a-Al₂O₃ with a surface OH coverage of 7.2 per nm², reaction C7H5O2* + H* → PhCOOH at a full inhibitor layer of benzoic acid (bound by PhCOOH + OH* → C7H5O2* + H2O; 4.5 per nm²), cell footprint 1.11 nm² by rev-vdW-DF2//r2SCAN+rVV10 (remark: r2SCAN+rVV10 missed its lab check on layers' densities and losses; one patch of a glass that a learned potential made; the slab has a lower form) => ΔE_rxn to the adsorbed products 1.02 eV, reaction energy ΔE, products fully separated 1.37 eV, byproduct desorption energy, E_des 0.34 eV
a-HfO₂ with a surface OH coverage of 6.7 per nm², reaction O-H* + HfCl4 → O-HfCl3* + HCl at a full inhibitor layer of 1,2,4-triazole (bound by triazole + OH* → C2H2N3* + H2O; 4.2 per nm²), less one molecule per cell,, cell footprint 1.19 nm² by optB88-vdW//r2SCAN+rVV10 (remark: not checked against measurements; one patch of a glass that a learned potential made; other bonds change too) => net reaction energy with reactants and products at infinite separation -0.61 eV
a-SiO₂ with a surface OH coverage of 4.1 per nm², reaction RuCpEt(CO)2 → Ru(C5H5)Et(CO)* + CO (RuCpEt(CO)2 = dicarbonyl(cyclopentadienyl)(ethyl)ruthenium) at a full inhibitor layer of acetic acid (bound by AcOH + OH* → C2H3O2* + H2O; 3.4 per nm²), cell footprint 1.45 nm² by HSE06-D3(BJ)//r2SCAN+rVV10 (remark: not checked against measurements; one patch of a glass that a learned potential made; the slab has a lower form) => adsorbed-product state energy with respect to the isolated reactants 1.38 eV
product state of O-H* + Ru(EtCp)(NC4H4) → O-Ru(EtCp)* + pyrrole on a-TiO₂ at 4.1 OH nm⁻², reaction Ru(EtCp)* + H2 → RuH* + EtCpH, cell footprint 1.46 nm² by rev-vdW-DF2//r2SCAN+rVV10 (remark: not checked against measurements; one patch of a glass that a learned potential made) => net reaction energy with reactants and products at infinite separation 1.75 eV
bare TiN(100), reaction [C7H8N]* + MoO2Cl2 → Cl* + [C7H8N]MoO2Cl at a full inhibitor layer of p-toluidine (bound by toluidine → C7H8N* + ½ H2; 5.6 per nm²), less one molecule per cell,, 1.78 nm² cell by optB88-vdW//r2SCAN+rVV10 (remark: not checked against measurements; in the adsorbed product the ligand only bridges to the surface) => adsorbed-product state energy with respect to the isolated reactants -1.14 eV
(2×2)-O/Ru(0001) with 1/4 ML of O at hcp sites, reaction [C4H9S]* + HfCl4 → Cl* + [C4H9S]HfCl3 at a full inhibitor layer of butanethiol (bound by BuSH → C4H9S* + ½ H2; 5.7 per nm²), cell footprint 1.76 nm² by optB88-vdW//r2SCAN+rVV10 (remark: not checked against measurements) => net reaction energy with reactants and products at infinite separation 1.85 eV
La₂O₃(0001) (hexagonal, hydroxylated, 10.0 OH/nm²), reaction O-H* + Ru(EtCp)2 → O-Ru(EtCp)* + EtCpH (Ru(EtCp)2 = bis(ethylcyclopentadienyl)ruthenium), cell footprint 1.20 nm² by rev-vdW-DF2//r2SCAN+rVV10 (remark: not checked against measurements; the slab has a lower form; the surface has many forms, and lower ones may exist) => adsorbed-product state energy with respect to the isolated reactants 1.04 eV, net reaction energy with reactants and products at infinite separation 1.68 eV, byproduct desorption energy, E_des 0.64 eV
bare Mo(110) slab, reaction Si(OH)(OtBu)3 → Si(OH)(OtBu)2* + OtBu* (Si(OH)(OtBu)3 = tris(tert-butoxy)(hydroxy)silane) at a full inhibitor layer of (dimethylamino)trimethylsilane (bound by SiMe3(NMe2) → SiC5H14N* + ½ H2; 2.0 per nm²), cell footprint 1.54 nm² by rev-vdW-DF2//r2SCAN+rVV10 (remark: not checked against measurements; a product has no bond to the surface, and might desorb; other bonds change too; the inhibitors move aside, over an unknown barrier) => adsorbed-product state energy with respect to the isolated reactants 2.13 eV
a-InGaZnO₄ with a surface OH coverage of 6.9 per nm², reaction Mo(PhEt)2 → MoC8H10(H)* + C8H10* (addition of the surface's O-H to its PhEt ligand and its Mo, with what it took from the surface in brackets, in which further bonds part too; Mo(PhEt)2 = bis(ethylbenzene)molybdenum), cell footprint 1.16 nm² by rev-vdW-DF2//r2SCAN+rVV10 (remark: not checked against measurements; one patch of a glass that a learned potential made; the slab has a lower form) => adsorbed-product state energy with respect to the isolated reactants (with annealing of the surface) -0.21 eV
Cl-covered Si₀.₅Ge₀.₅(100)-(2×1) in which both atoms of every dimer carry one Cl each, reaction Si3H8 → SiH(SiH3)2* + H*, cell footprint 1.22 nm² by HSE06-D3(BJ)//r2SCAN+rVV10 (remark: not checked against measurements; one random arrangement of the alloy) => adsorbed-product state energy with respect to the isolated reactants -0.06 eV
amorphous Ta2O5 with 4.7 OH per nm², reaction O-H* + MoCp2H2 → O-MoH(C5H5)2* + H2 (MoCp2H2 = bis(cyclopentadienyl)dihydridomolybdenum), 1.27 nm² cell by r2SCAN+rVV10 (remark: not checked against measurements; a structure isn't fully relaxed; one patch of a glass that a learned potential made; the slab has a lower form) => adsorbed-product state energy with respect to the isolated reactants -1.18 eV, net reaction energy with reactants and products at infinite separation -1.10 eV, byproduct desorption energy, E_des 0.07 eV
clean NiAl(110) surface, reaction Ru(tmm)(CO)3 → Ru(tmm)(CO)2* + CO* (Ru(tmm)(CO)3 = tricarbonyl(trimethylenemethane)ruthenium), cell footprint 0.92 nm² by optB88-vdW//r2SCAN+rVV10 (remark: not checked against measurements) => adsorbed-product state energy with respect to the isolated reactants (with annealing of the surface) -1.62 eV